Calculated properties

Crystal  Symmetry  Functional  Shear modulus [GPa]  Young's modulus [GPa]  Poisson ratio  Density [g/cm³]  Hydrostatic bulk modulus [GPa]  Universal anisotropy index
TlTcF6  R-3m  r2SCAN  5.7  15.6  0.37  5.40  20.2  4.0